AgZnPS2O2 (C2)
functional: DFT (PBEsol)
atomic volume: 17.4 Å³/atom

HfNbMn2 (P4/mmm)
functional: MACE-MPA-0 (machine-learned potential)
softest optical mode frequency at q = 0 (negative if unstable): 100.2 cm⁻¹

chalcopyrite cadmium silicon diarsenide, Fe-on-Si substitution, with 25% iron
functional: r2SCAN meta-GGA
calculated energy gap between occupied and unoccupied states: 0.000 eV

NbV3Te8 (R-3m)
functional: rVV10
density of states within about 0.4 eV of the Fermi energy: 0.766 states/eV per atom
spin polarization near E_F: 33.21 %
Voigt–Reuss–Hill shear modulus: 16.09 GPa
Hill Young's modulus E_H: 41.11 GPa
elastic stiffness coefficient c11: 69.75 GPa
elastic stiffness coefficient c12: 19.84 GPa

(001)-oriented Ti4Pd4Zn surface (I4/mmm), 7.6-Å-thick slab
functional: PET-OMat-S (machine-learned potential)
surface energy: 1.66 J/m^2

Ti6InBi (Amm2), neutral vacant Ti site (site 2 of 4), 32-atom supercell
functional: DFT (PBEsol)
density of states within about 0.4 eV of the Fermi energy: 1.296 states/eV per atom

beta-RbCrCl3
functional: GAM
remark: not the ground state; doubtful: it includes the strain energy of another functional's geometry
E_form: -1.46 eV/atom

(110)-oriented YScAuAg surface (P4mm), 4.9-Å-thick slab
functional: TM
vacuum work function: 3.48 eV

Cd8O2Se5S (P1)
functional: WC
remark: doubtful: it includes the strain energy of another functional's geometry
E_form: -0.68 eV/atom

InGaTeS (Ima2)
functional: MS1
atomic volume: 27.5 Å³/atom

Zr3AlN, slab cut parallel to the (110) plane, about 10 Å thick, with gallium in place of the outermost aluminum
functional: DFT (PBEsol)
⟨d_NN⟩: 2.304 Å
thickness d from the bottommost to the topmost atom: 8.310 Å
substituent–host nearest-neighbor distance in the film: 2.778 Å

(11-20)-oriented Sc4InBiN2 surface (P-6m2), 6.6-Å-thick slab
functional: r2SCAN meta-GGA
⟨d_NN⟩: 2.336 Å
slab thickness d between the centres of the outermost atoms: 6.177 Å
minimum nearest-neighbour distance: 2.053 Å